According to r2SCAN+SOC, Ba2PdSn6 [P-3m1] has an average volume per atom of 29 Å3/atom.
According to DFT-r2SCAN, a neutral Al-on-Ni antisite in ScNi2Al3 [P63/mmc] (48-atom cell) has an average displacement of first-nearest-neighbor atoms away from the defect site of -0.061 Å and a largest host-atom relaxation distance of 0.375 Å.
At the DFT-HSE06 level, the Ti8In(100) surface [I4/mmm] (13.3 Å film) (remark: doubtful: it includes the strain energy of another functional's geometry) shows a γ_surf of 2.3 J/m^2.
At the r2SCAN+rVV10 level, CaSn2Se3 [C2/m] (remark: doubtful) shows an electron band mass of 0.18 m₀.
At the v2-sregTM level, CuAl2O4 (copper(II) aluminate) [I41/amd] shows a mean density of states in a window of roughly ±0.4 eV centred on EF of 0.439 states/eV per atom, a spin polarisation in the vicinity of the Fermi level of -90.33 % and a largest local spin magnetic moment μ_spin of 0.663 μ_B.
At the DFT (LDA) level, MgLaSn [I4/mmm] (remark: doubtful: it includes the strain energy of another functional's geometry) shows a formation enthalpy of -0.6 eV atom⁻¹.
According to DFT (LDA), the MgAg2SiS4(100) surface [I-42m] (8.2 Å film) has an electron affinity χ of 5.0 eV.
At the DFT-PBEsol level, Ag substituting for Si in Zn2SiO4 [I-42d] (1 in 8) shows a total spin moment ms of the cell of 3 μ_B and a largest local spin magnetic moment μ_spin of 0.736 μ_B.